Formula	Space group	System	experimental value	Theory	Remark	Formation energy [eV/atom]
cubic potassium bismuthide	Fm-3m, #225	-	K3Bi (P63/mmc): formation enthalpy = -226.5 kJ/mol, or -0.5869 eV/atom	DFT (r2SCAN)	-	-0.50
CoIrGeSi	P21, #4	-	-	DFT (r2SCAN)	-	-0.26
CuTiCrS4	Imma	-	-	DFT (PBEsol)	-	-0.95
ordered GaP0.8As0.2	I-4, #82	-	-	revPBE	doubtful: it includes the strain energy of another functional's geometry	-0.41
Ga2AlB3N3P3	P31m, #157	-	-	DFT (PBE)	-	-0.52
Ta2O5 (tantala)	Cmmm, #65	-	Ta2O5 (phase not stated): formation enthalpy = -2048 kJ/mol (298 K)	PW91	doubtful: it includes the strain energy of another functional's geometry	-2.93
W3SeS5	-	two-dimensional (2D) nanosheet	-	PET-OMAD-S+D3(BJ) (machine-learned potential)	-	-0.79
BaReH9 (barium nonahydridorhenate)	P63/mmc, #194	-	-	DFT (r2SCAN)	doubtful: it includes the strain energy of another functional's geometry	-0.35
Sr2F3Cl	R3m	-	-	PBEsol+D3(BJ)	-	-3.77
cadmium indium aluminum oxide (CdInAlO4)	R3m, #160	-	-	PBE+D3	doubtful: it includes the strain energy of another functional's geometry	-1.91
GaIn3Se2S2	P3m1, #156	-	-	PBE+D3(BJ)	-	-0.54
Sn3Se4S2	P-1, #2	-	-	DFT-LDA	doubtful: it includes the strain energy of another functional's geometry	-0.39
Sr4Li4AlSn3	P3m1	-	-	SevenNet-l3i5 (machine-learned potential)	-	-0.43
BaCuGaP2	I-4m2	-	-	PET-OMAD-S (machine-learned potential)	-	-0.62
GaAlN2	P3m1	-	-	PET-OMat-S (machine-learned potential)	-	-0.99
AlNaK2AsP	Ima2, #46	-	-	DFT (PBE)	-	-0.57
Ru-Ni compound RuNi	P4/mmm, #123	-	-	DFT (PBEsol)	-	0.16
ZrGe2Si3N8	Pm, #6	-	-	MACE-MPA-0 (machine-learned potential)	-	-0.74
InCu3O2	R-3m	-	-	DFT (r2SCAN)	-	-0.51
ordered GeTe0.25S0.75	-	two-dimensional (2D) nanosheet	-	DFT (PBE)	-	-0.15
W-Cu compound WCu5	P6322, #182	-	-	revPBE	doubtful: it includes the strain energy of another functional's geometry	0.36
ordered Hf0.5Zr0.5N	P4/mmm, #123	-	-	DFT (PBE)	-	-1.74
Na5CuSb2	R-3m	-	-	PBE+D3(BJ)	-	-0.29
PbZr2SiO8	I-4m2, #119	-	-	SevenNet-l3i5 (machine-learned potential)	-	-2.44